First-principles data

[Ba(OH)(H2O)7]⁺(aq), distorted dodecahedral, singlet by ωB97M-V/SMD//B3LYP-D4 with no outer waters => WBI(Ba–OH) 0.06, largest Ba–water Wiberg bond order 0.04